DFT results

1. hydroxylated (-111) surface of monoclinic ZrO2 with 4.5 bridging OH groups per nm², surface Zr atom (bonded to 6 O, and to Cl of the adsorbate; 1.7 Å below the adsorbate-free surface's top heavy atom; one of 2 alike) beside intact adsorbed Si2Cl6, surface concentration Γ = 0.75 nm⁻²: r²SCAN ΔSCF on r²SCAN+rVV10 geometries (remark: its lab check passed, but had no case like this; partly dissociated, with a bond stretched by over 18%; its calibration, in a metal, may not carry over; a bond of the surface opens; less sure for a transition metal in a compound) E_B(Zr 3d5/2) (adsorbate-free surface E_vac = 0, calibrated to one experimental line) 186.29 eV